Calculated properties

## a-InGaZnO4, O atom (bonded to 3 In; to 2 In and 1 Zn without the defect; 2.23 Å from the defect) at an O vacancy holding one H (charge +1; as H on metal; the missing O was bonded to 3 In; nearest metals In at 2.0 Å, In at 2.1 Å, In at 2.3 Å, Zn at 3.1 Å and In at 3.1 Å)
HSE06 on r2SCAN geometries results
remark: such values missed their lab check; a learned potential made the glass
electric quadrupole coupling constant C_Q of the O-17 nucleus: 5.64 MHz

## amorphous indium gallium zinc oxide with an atomic ratio of In:Ga:Zn = 1:3:6, O atom (bonded to 1 Ga and 3 Zn; 3.34 Å from the defect) at interstitial H (charge -1; as a hydroxyl; nearest metals Zn at 2.4 Å, Zn at 2.4 Å, Zn at 2.6 Å, Zn at 2.7 Å and In at 2.7 Å)
r2SCAN results
remark: such values missed their lab check; a learned potential made the glass; it may ionize in a larger cell; metals trap two of the electrons, and in HSE06 such forms are almost never as stable as charge +1
electric quadrupole coupling constant C_Q of the O-17 nucleus: -1.61 MHz
electric field gradient asymmetry parameter: 0.21